Formula, Case, Functional, Remark, Result
MoO2(NH3)Cl2 on Mo/N-terminated β-Mo2N(001), -, optB88-vdW//rev-vdW-DF2, the same calculation in rev-vdW-DF2 missed its lab check, "energy of formation from Mo(s), HCl(g), NH3(g), H2O(g) and H2(g) -7.43 eV"
interstitial O in amorphous In-Ga-Zn oxide (In:Ga:Zn = 3:1:1), "at a site where it rests at charge 0 as a peroxide ion, with O bonded to In at 2.26 Å, In at 2.29 Å, In at 2.31 Å, and O bonded to In at 2.27 Å, In at 2.28 Å, Fermi level at the conduction band minimum, against ½O2", r2SCAN meta-GGA, "a learned potential made the glass; not checked against measurements, and a related check on crystals missed; one site in one model", defect formation energy E^f[X^q] for q = 0 0.22 eV; defect formation energy E^f[X^q] for q = -2 0.08 eV
F interstitial in amorphous In-Ga-O (In:Ga = 1:1), "at a site where it rests at charge -1 as a fluoride ion, with F bonded to In at 2.14 Å, Fermi level at the conduction band minimum, against ½F2", HISS, a learned potential made the glass; not checked against measurements; one site in one model, defect formation energy E^f[X^q] for q = -1 -3.69 eV
F occupying the oxygen site in amorphous 1:2:1 In-Ga-Zn oxide, "at an O site with original bond lengths of 1.85 and 1.86 Å (Ga–O) and 2.22 Å (In–O), E_F at the CBM, relative to ½F2 and ½O2", DD-PBE0, a learned potential made the glass; not checked against measurements; one site in one model, defect formation energy E^f[X^q] for q = +1 -0.32 eV; defect formation energy E^f[X^q] for q = -1 -0.06 eV
Cl occupying the oxygen site in amorphous 5:1:3 In-Ga-Zn oxide, "O site coordinated by two Zn (1.99, 2.12 Å) and two In (2.08, 2.19 Å) in the pristine host, Fermi level at CBM, relative to ½Cl2 and ½O2", r2SCAN meta-GGA, a learned potential made the glass; not checked against measurements; one site in one model; may include the glass's own relaxation; in a larger cell the conduction band may take its electrons; includes a lasting rearrangement of the glass, defect formation energy E^f[X^q] for q = -1 3.53 eV
N on O's site in amorphous Ga-Zn oxide (Ga:Zn = 2:1), "at an O site originally bonded to Ga at 1.82 Å, Ga at 1.84 Å, Zn at 1.95 Å, Fermi level at the conduction band minimum, against ½N2 and ½O2", HISS, "a learned potential made the glass; not checked against measurements, and a related check on crystals missed; a single hole may be bound too weakly; one site in one model", defect formation energy E^f[X^q] for q = 0 4.68 eV
substitutional nitrogen impurity (N_O) in an amorphous oxide of In and Zn in the atomic ratio 2:1, "E_F = E_C, relative to ½N2 and ½O2, O site with In neighbors at 2.05, 2.10, 2.20 and 2.34 Å in the pristine host", r2SCAN meta-GGA, "a learned potential made the glass; not checked against measurements, and a related check on crystals missed; a single hole may be bound too weakly; one site in one model", defect formation energy E^f[X^q] for q = 0 5.14 eV
N_O defect in amorphous InGaZnO4 with a low mass density of 5.53 g cm⁻³, "E_F = E_C, relative to ½N2 and ½O2, O site with In neighbors at 2.13, 2.16, 2.22 and 2.34 Å in the pristine host", DD-PBE0, "a learned potential made the glass; not checked against measurements, and a related check on crystals missed; one site in one model", defect formation energy E^f[X^q] for q = +1 6.19 eV; defect formation energy E^f[X^q] for q = -1 3.34 eV
acetylacetonate species AlH(acac) adsorbed on the (111) face of nickel, acac: acetylacetonate, r2SCAN+rVV10//rev-vdW-DF2, the same calculation in rev-vdW-DF2 missed its lab check, "energy of formation from Al(s), CH4(g), H2O(g) and H2(g) 2.34 eV"
COOH on the (111) surface of rhodium precovered with 9.9 CO species per nm², lateral cell area: 1.01 nm², rev-vdW-DF2, this method missed its lab check on clean surfaces, "formation energy taking H2O(g), CH4(g) and H2(g) as reference states 1.78 eV; change in adsorption energy relative to the clean surface (positive = weaker binding) 0.62 eV"
interstitial H2 molecule in amorphous In-Ga-Zn oxide (In:Ga:Zn = 2:1:3), "void-adjacent site average, E_F = E_CBM, vs. H2(g)", HISS, a learned potential made the glass; not checked against measurements, formation energy of molecular H2 (q = 0) 0.26 eV
CH3CH(CH2)OH* on Co(0001), -, r2SCAN+rVV10//rev-vdW-DF2, the same calculation in rev-vdW-DF2 missed its lab check, "formation energy taking CH4(g), H2O(g) and H2(g) as reference states 2.19 eV"
interstitial O atom in the vicinity of the a-HfO2/a-InGaZn4O7 interface, "0.5 Å into the amorphous InGaZn4O7 from interface 1, bonded to 1 Ga + 1 Hf + 1 O at charge 0, bonded to 1 Ga + 1 Hf + 2 Zn at charge -2, Fermi level at the VBM of amorphous InGaZn4O7, against O2 molecules", r2SCAN meta-GGA, one site in one model; not checked against measurements, E^f (q = 0) 0.33 eV; E^f (q = -1) 1.33 eV; E^f (q = -2) 2.29 eV
SiH3SiH2 adsorbate on the Si termination of TiSi2(111) (C54 structure) with an existing chlorine adlayer of 10.3 atoms nm⁻², lateral cell area: 1.36 nm², rev-vdW-DF2, "this method missed its lab check on clean surfaces; the surface itself rearranges; the layer rearranges into a higher form than its reference, and a lower one may exist; the layer has a lower arrangement that the search missed; may include a further rebuilding of the surface", reaction energy of formation from gaseous SiH4 and gaseous H2 -0.26 eV; change in adsorption energy relative to the clean surface (positive = weaker binding) 0.27 eV
one excess H2O in molecular or dissociated (2 OH) form in a-InGaZnO (In/Ga/Zn = 4/1/1), "at a site beside a void where it rests at charge 0 as two hydroxyls, with O bonded to Ga at 1.86 Å, In at 2.19 Å, and O bonded to Zn at 2.10 Å, In at 2.25 Å, In at 2.27 Å, Fermi level at the conduction band minimum, against water vapour", r2SCAN meta-GGA, "a learned potential made the glass; not checked against measurements, and a related check on crystals missed; without dispersion; one site in one model", defect formation energy E^f[X^q] for q = 0 -1.04 eV
"SiN(CH3)2/IrSi(011), Si-terminated, axes b < a < c", -, optB88-vdW//rev-vdW-DF2, the same calculation in rev-vdW-DF2 missed its lab check, "E_f (vs. CH4(g), NH3(g), SiH4(g), H2(g)) -0.04 eV"